First-principles data

Crystal  Space group  Method  Result
cubic AlPdPtZn  F-43m  r2SCAN  number of electrons in occupied 3p states per Al atom 2.5; normalized first moment of the occupied Al 3p projected density of states about EF -4.44 eV
rhombohedral Al3FeY2  R-3m  r2SCAN  number of electrons in occupied 4d states per Y atom 2.2; normalized first moment of the occupied Y 4d projected density of states about EF -1.96 eV; number of electrons in occupied 3d states per Fe atom 6.6; normalized first moment of the occupied Fe 3d projected density of states about EF -2.70 eV; number of electrons in occupied 3p states per Al atom 2.4; normalized first moment of the occupied Al 3p projected density of states about EF -2.87 eV
tetragonal FGe4Na5O16Pr4  I-4  r2SCAN  number of electrons in occupied 5d states per Pr atom 1.2; normalized first moment of the occupied Pr 5d projected density of states about the VBM -2.32 eV; number of electrons in occupied 4s states per Ge atom 0.6; normalized first moment of the occupied Ge 4s projected density of states about the VBM -6.06 eV; number of electrons in occupied 4p states per Ge atom 1.0; normalized first moment of the occupied Ge 4p projected density of states about the VBM -3.24 eV
triclinic C10H11Cl2N3Pd  P-1  r²SCAN+rVV10  number of electrons in occupied 1s states per H atom 0.7; normalized first moment of the occupied H 1s projected density of states about the VBM -6.09 eV; number of electrons in occupied 3p states per Cl atom 5.6; normalized first moment of the occupied Cl 3p projected density of states about the VBM -1.65 eV
La5Mg3  P4/mmm  r2SCAN  number of electrons in occupied 5d states per La atom 2.6; normalized first moment of the occupied La 5d projected density of states about EF -0.97 eV; number of electrons in occupied 4f states per La atom 0.1; normalized first moment of the occupied La 4f projected density of states about EF -0.58 eV
EuC6  P63/mmc  r2SCAN  number of electrons in occupied 5d states per Eu atom 1.2; normalized first moment of the occupied Eu 5d projected density of states about EF -2.68 eV; number of electrons in occupied 4f states per Eu atom 6.9; normalized first moment of the occupied Eu 4f projected density of states about EF -0.84 eV; number of electrons in occupied 2p states per C atom 2.9; normalized first moment of the occupied C 2p projected density of states about EF -8.01 eV
hexagonal Cu3Ni2Sc  P6/mmm  r2SCAN  number of electrons in occupied 3d states per Sc atom 1.8; normalized first moment of the occupied Sc 3d projected density of states about EF -2.47 eV; number of electrons in occupied 3d states per Ni atom 9.0; normalized first moment of the occupied Ni 3d projected density of states about EF -1.67 eV; number of electrons in occupied 3d states per Cu atom 9.7; normalized first moment of the occupied Cu 3d projected density of states about EF -3.34 eV
orthorhombic Ba4Cl5P  Immm  r²SCAN+rVV10  number of electrons in occupied 5p states per Ba atom 6.0; normalized first moment of the occupied Ba 5p projected density of states about the VBM -13.10 eV; number of electrons in occupied 3p states per P atom 5.0; normalized first moment of the occupied P 3p projected density of states about the VBM -0.37 eV; number of electrons in occupied 3p states per Cl atom 5.8; normalized first moment of the occupied Cl 3p projected density of states about the VBM -4.16 eV
Cs  Im-3m  r2SCAN  number of electrons in occupied 5p states per Cs atom 6.0; normalized first moment of the occupied Cs 5p projected density of states about EF -11.28 eV
tetragonal AuScTe2  P-421m  r²SCAN+rVV10  number of electrons in occupied 5p states per Te atom 4.6; normalized first moment of the occupied Te 5p projected density of states about the VBM -3.34 eV
Mg6CdZnO8  P4/mmm  r2SCAN  number of electrons in occupied 4d states per Cd atom 9.9; normalized first moment of the occupied Cd 4d projected density of states about the VBM -7.42 eV; number of electrons in occupied 3d states per Zn atom 9.9; normalized first moment of the occupied Zn 3d projected density of states about the VBM -5.98 eV; number of electrons in occupied 2p states per O atom 5.5; normalized first moment of the occupied O 2p projected density of states about the VBM -3.56 eV
trigonal Cl6LiRbU  P-31c  r²SCAN+U  number of electrons in occupied 4p states per Rb atom 6.0; normalized first moment of the occupied Rb 4p projected density of states about the VBM -9.61 eV; number of electrons in occupied 6d states per U atom 2.1; number of electrons in occupied 5f states per U atom 2.7; normalized first moment of the occupied U 5f projected density of states about the VBM -0.75 eV; number of electrons in occupied 3p states per Cl atom 5.4
LaPt2SnSb  P4/nmm  r2SCAN  number of electrons in occupied 5d states per La atom 2.1; normalized first moment of the occupied La 5d projected density of states about EF -2.54 eV; number of electrons in occupied 4f states per La atom 0.2; normalized first moment of the occupied La 4f projected density of states about EF -1.85 eV; number of electrons in occupied 5d states per Pt atom 9.1; normalized first moment of the occupied Pt 5d projected density of states about EF -3.68 eV
tetragonal Ba2CuIr3Sb4  P-4m2  r2SCAN  number of electrons in occupied 5p states per Ba atom 6.0; normalized first moment of the occupied Ba 5p projected density of states about EF -13.25 eV; number of electrons in occupied 5d states per Ir atom 8.3; normalized first moment of the occupied Ir 5d projected density of states about EF -2.44 eV; number of electrons in occupied 3d states per Cu atom 9.8; normalized first moment of the occupied Cu 3d projected density of states about EF -3.00 eV
hexagonal C2InPV4  P-6m2  r2SCAN  number of electrons in occupied 3d states per V atom 3.9; normalized first moment of the occupied V 3d projected density of states about EF -2.82 eV; number of electrons in occupied 5s states per In atom 1.1; normalized first moment of the occupied In 5s projected density of states about EF -6.18 eV; number of electrons in occupied 5p states per In atom 2.3; normalized first moment of the occupied In 5p projected density of states about EF -3.69 eV
hexagonal Co6LaSn4  P-6m2  r2SCAN  number of electrons in occupied 5s states per Sn atom 1.4; normalized first moment of the occupied Sn 5s projected density of states about EF -7.93 eV; number of electrons in occupied 5p states per Sn atom 3.0; normalized first moment of the occupied Sn 5p projected density of states about EF -3.29 eV
orthorhombic AuCZr3  Cmcm  r2SCAN  number of electrons in occupied 4d states per Zr atom 2.9; normalized first moment of the occupied Zr 4d projected density of states about EF -2.14 eV; number of electrons in occupied 5d states per Au atom 9.5; normalized first moment of the occupied Au 5d projected density of states about EF -5.34 eV; number of electrons in occupied 2p states per C atom 3.3; normalized first moment of the occupied C 2p projected density of states about EF -3.07 eV
tetragonal GaLa2Zn  P4/mmm  r2SCAN  number of electrons in occupied 4s states per Ga atom 1.2; normalized first moment of the occupied Ga 4s projected density of states about EF -5.88 eV; number of electrons in occupied 4p states per Ga atom 2.0; normalized first moment of the occupied Ga 4p projected density of states about EF -1.38 eV
C14 Mn2Pr  P63/mmc  r2SCAN  number of electrons in occupied 5d states per Pr atom 2.7; normalized first moment of the occupied Pr 5d projected density of states about EF -1.53 eV; number of electrons in occupied 3d states per Mn atom 5.4; normalized first moment of the occupied Mn 3d projected density of states about EF -3.35 eV
triclinic C16H18NPS2  P-1  r²SCAN+rVV10  number of electrons in occupied 2p states per C atom 2.9; normalized first moment of the occupied C 2p projected density of states about the VBM -5.00 eV; number of electrons in occupied 1s states per H atom 0.7; normalized first moment of the occupied H 1s projected density of states about the VBM -5.72 eV; number of electrons in occupied 3p states per P atom 2.3; normalized first moment of the occupied P 3p projected density of states about the VBM -5.84 eV
monoclinic CuPt3Sn  C2/c  r2SCAN  number of electrons in occupied 5d states per Pt atom 9.1; normalized first moment of the occupied Pt 5d projected density of states about EF -3.31 eV; number of electrons in occupied 3d states per Cu atom 9.7; normalized first moment of the occupied Cu 3d projected density of states about EF -2.56 eV; number of electrons in occupied 5s states per Sn atom 1.3; normalized first moment of the occupied Sn 5s projected density of states about EF -8.82 eV
tetragonal La3MgY2  P4/mmm  r2SCAN  number of electrons in occupied 5d states per La atom 2.5; normalized first moment of the occupied La 5d projected density of states about EF -1.03 eV; number of electrons in occupied 4f states per La atom 0.1; normalized first moment of the occupied La 4f projected density of states about EF -0.62 eV; number of electrons in occupied 4d states per Y atom 1.8; normalized first moment of the occupied Y 4d projected density of states about EF -0.84 eV
AgCd2AlO4  I-42m  r2SCAN  number of electrons in occupied 2p states per O atom 5.3; normalized first moment of the occupied O 2p projected density of states about the VBM -2.88 eV
tetragonal GaRu2Sc2  P4/mbm  r2SCAN  number of electrons in occupied 4p states per Ga atom 2.3; normalized first moment of the occupied Ga 4p projected density of states about EF -3.09 eV
trigonal Ba8Nb7O24  P3m1  r2SCAN  number of electrons in occupied 5p states per Ba atom 5.9; normalized first moment of the occupied Ba 5p projected density of states about EF -13.54 eV; number of electrons in occupied 4d states per Nb atom 2.7; normalized first moment of the occupied Nb 4d projected density of states about EF -5.99 eV; number of electrons in occupied 2p states per O atom 5.0; normalized first moment of the occupied O 2p projected density of states about EF -5.04 eV
orthorhombic Au3CuLa  Cmcm  r2SCAN  number of electrons in occupied 5d states per Au atom 9.7; normalized first moment of the occupied Au 5d projected density of states about EF -4.78 eV
C6H18Cl4P2W  P21/c  r²SCAN+rVV10  number of electrons in occupied 5d states per W atom 4.5; number of electrons in occupied 2p states per C atom 3.6; normalized first moment of the occupied C 2p projected density of states about the VBM -5.36 eV; number of electrons in occupied 3p states per P atom 2.9; number of electrons in occupied 1s states per H atom 0.6; normalized first moment of the occupied H 1s projected density of states about the VBM -5.51 eV
LaInGe  P3m1  r2SCAN  number of electrons in occupied 5p states per In atom 2.0; normalized first moment of the occupied In 5p projected density of states about EF -3.08 eV; number of electrons in occupied 4s states per Ge atom 1.3; normalized first moment of the occupied Ge 4s projected density of states about EF -8.91 eV; number of electrons in occupied 4p states per Ge atom 2.8; normalized first moment of the occupied Ge 4p projected density of states about EF -2.97 eV
NaLiZn2Cl6  C2/c  r²SCAN+rVV10  number of electrons in occupied 3d states per Zn atom 10; normalized first moment of the occupied Zn 3d projected density of states about the VBM -5.13 eV; number of electrons in occupied 3p states per Cl atom 5.7; normalized first moment of the occupied Cl 3p projected density of states about the VBM -1.61 eV
rhombohedral O6TiY2Zn  R3  r2SCAN  number of electrons in occupied 4d states per Y atom 1.2; normalized first moment of the occupied Y 4d projected density of states about the VBM -2.68 eV; number of electrons in occupied 3d states per Zn atom 10; normalized first moment of the occupied Zn 3d projected density of states about the VBM -4.17 eV; number of electrons in occupied 3d states per Ti atom 2.0; normalized first moment of the occupied Ti 3d projected density of states about the VBM -2.90 eV
trigonal In2Y3Zn  P-3m1  r2SCAN  number of electrons in occupied 4d states per Y atom 2.2; normalized first moment of the occupied Y 4d projected density of states about EF -1.86 eV; number of electrons in occupied 3d states per Zn atom 10; normalized first moment of the occupied Zn 3d projected density of states about EF -7.23 eV; number of electrons in occupied 5s states per In atom 1.2; normalized first moment of the occupied In 5s projected density of states about EF -5.90 eV
cubic CoFeTaZn  F-43m  r2SCAN  number of electrons in occupied 5d states per Ta atom 4.4; normalized first moment of the occupied Ta 5d projected density of states about EF -2.52 eV; number of electrons in occupied 3d states per Fe atom 6.9; normalized first moment of the occupied Fe 3d projected density of states about EF -1.87 eV; number of electrons in occupied 3d states per Co atom 7.8; normalized first moment of the occupied Co 3d projected density of states about EF -2.20 eV